1. an O vacancy near the interface of amorphous HfO2 on amorphous InGa3Zn2O8, 1.0 Å into the amorphous HfO2 from interface 1, total charge +2, reaction: H in the O vacancy + H on a nearby anion → the vacancy + H2: r²SCAN (remark: one path at one site in one model; the H2 is bound to the site; the reactants have a lower arrangement; not checked against measurements) E<sub>a</sub> (forward) 0.47 eV, energy of reaction (final minus initial state) 0.43 eV
2. an O vacancy near the interface of amorphous SiO2 on amorphous InGaZnO4, 5.9 Å into the amorphous SiO2 from interface 2, total charge 0, reaction: Si-Si + a free H atom → Si• + H-Si, or a bridge of H: HISS (remark: one path at one site in one model; not checked against measurements) E<sub>a</sub> (forward) 0.08 eV
3. intact Si–O bond near the amorphous HfO<sub>2</sub>/amorphous SiO<sub>2</sub> interface, 1.3 Å into the amorphous SiO2 from interface 1, total charge 0, reaction: Si-O + a free H atom → Si• + H-O: HSE (remark: one path at one site in one model; the bonds that change differ from those named; the path may cross electronic states; an end point may not be fully relaxed; more than one step, with one saddle converged; not checked against measurements) E<sub>a</sub> (forward) 1.87 eV
4. carbon dangling bond with three silicon back bonds near the interface between SiO<sub>2</sub> and the polar surfaces of 4H-SiC, 0.8 Å into the 4H-SiC from interface 2, the C face, (000-1), of 4H-SiC against SiO2, total charge 0, reaction: C-H + H′2 → C-H′ + HH′: HISS (remark: one path at one site in one model; the same calculation in HSE06 missed its lab check) E<sub>a</sub> (forward) 3.83 eV, reverse activation energy 3.83 eV, energy of reaction (final minus initial state) 0.00 eV
5. threefold-coordinated Ge atom with one dangling bond and three Ge neighbours, near the interface between GeO<sub>2</sub> and Ge(001), 1.5 Å into the Ge from interface 2, total charge 0, reaction: Ge• + H2 → Ge-H + H: HSE (remark: one path at one site in one model; the released atom ends up bonded, not free; the reactants have a lower arrangement; not checked against measurements) E<sub>a</sub> (forward) 0.80 eV, energy of reaction (final minus initial state) 0.69 eV
6. SiO<sub>2</sub> on Si(110), Si dangling bond (backed by three Si, a centre of the Pb family) near the interface, 0.7 Å into the Si from interface 2, total charge 0, reaction: Si• + HF → Si-F + H: RPBE (remark: one path at one site in one model; the released atom ends up bonded, not free; an end point may not be fully relaxed; more than one step, with one saddle converged; the path dips below its start; not checked against measurements) E<sub>a</sub> (forward) 0.60 eV
7. Ga dangling bond back-bonded to three N atoms near the interface of Si<sub>3</sub>N<sub>4</sub> on the polar faces of GaN, 0.6 Å into the GaN from interface 1, the Ga face, (0001), of GaN against Si3N4, total charge 0, reaction: Ga-H → bare Ga + H on a nearby anion: r²SCAN (remark: one path at one site in one model; not checked against measurements) E<sub>a</sub> (forward) 1.57 eV, reverse activation energy 0.28 eV, energy of reaction (final minus initial state) 1.29 eV
8. a regular Zn-O bond near the interface of amorphous HfO2 on amorphous InGaZn4O7, 0.2 Å into the amorphous HfO2 from interface 1, total charge 0, reaction: among the atoms of Zn-O + HF, a step that breaks Zn-O, Zn-O, Hf-O, Hf-F, Hf-O, Hf-O, Hf-F, Hf-O and O-H and forms Ga-O, Hf-O, Hf-O, Hf-O, Hf-F, Hf-F and O-H: HSE (remark: one path at one site in one model; a more direct path may be much lower; not checked against measurements) E<sub>a</sub> (forward) 1.59 eV, reverse activation energy 1.21 eV